Computed values

PET-OMat-S (machine-learned potential) predicts that CoPdGe4 in R-3m (-2% biaxial strain in the (0001) plane) (remark: without LO-TO splitting) has an ω_max(Γ) of 249 cm^-1.